Computed values

crystal; case; theory; remark; C_Q (e²qQ/h) of ¹⁷O [MHz]; quadrupolar asymmetry
InGaZnO4 in the amorphous phase; "O atom (bonded to 3 In and 1 Zn; 3.43 Å from the defect) at an O vacancy holding two H (charge +2; as one H on metal and a hydroxyl; the missing O was bonded to 1 In and 2 Ga; nearest metals Ga at 1.9 Å, Ga at 2.1 Å, In at 2.3 Å, Zn at 2.9 Å and Zn at 3.1 Å)"; r²SCAN; "such values missed their lab check; a learned potential made the glass; includes a lasting rearrangement of the glass"; -2.68; 0.48